Simulation summary

Crystal; Case; Functional; Remark; Arrhenius activation energy of the reaction from the adsorbed state (250 °C) [eV]; Log10 of the rate constant of the reaction from the adsorbed state in s⁻¹ (250 °C); Log10 of the reverse rate constant in s⁻¹ (250 °C); Log10 of the reaction probability per collision (250 °C)
a-SiO2 slab with 4.1 surface OH per nm²; "reaction C3H9Si* + H2 → C3H10Si + H* at a full inhibitor layer of (diethylamino)trimethylsilane (bound by SiMe3(NEt2) + H* → SiC3H9* + C4H11N; 2.8 per nm²), cell footprint 1.45 nm², gas pressure set to 10 Pa"; transition-state theory on rev-vdW-DF2//r2SCAN+rVV10; "r2SCAN+rVV10 missed its lab check on layers' densities and losses; one patch of a glass that a learned potential made; the slab has a lower form"; 2.39; -13.9; -2.9; -25.6